Computed values

Formula & Symmetry & System & Functional & Computed electronic band gap [eV] \\
\hline
BaSb$_2$ & P2$_1$/m, no. 11 & (001) biaxial strain, ε = +1.5% & DFT-LDA & 0.00 \\